Computed values

Formula	Symmetry	Functional	Remark	E_mix (ref. BaS and BaSe, both Fm-3m) [meV per atom]
Ba4SeS3	Pm-3m	PBE+D3(BJ)	doubtful: it includes the strain energy of another functional's geometry	10.13